DFT results

formula	symmetry	case	theory	remark	result
K2NiBr5	P4/mmm, tetragonal	Se_Br center (5-fold site), substitution level 1/20	HSE06	doubtful: the cells may differ in a second way, such as a distortion that only some of them made, so their differences needn't come from the stated change	total spin magnetic moment of the cell 3 Bohr magnetons; max. atomic spin moment m_s 1.608 Bohr magnetons
delafossite silver indium oxide	-	Hf_Ag center, substitution level 1/7	r2SCAN	doubtful: the run may have ended in a false, metastable or unconverged electronic or spin state	total spin magnetic moment of the cell 0.493 Bohr magnetons
hexagonal tungsten disilicide	-	Fe_W center, substitution level 1/9	r2SCAN	-	total spin magnetic moment of the cell 2.031 Bohr magnetons; max. atomic spin moment m_s 2.095 Bohr magnetons
Hf2Zr2SnSe10	P-3m1, trigonal	neutral V_Zr center, 45-atom supercell	LDA	doubtful: the moment doesn't fit the electron count, so bands are partly filled on this k-mesh	total spin magnetic moment of the cell 1.016 Bohr magnetons; max. atomic spin moment m_s 0.162 Bohr magnetons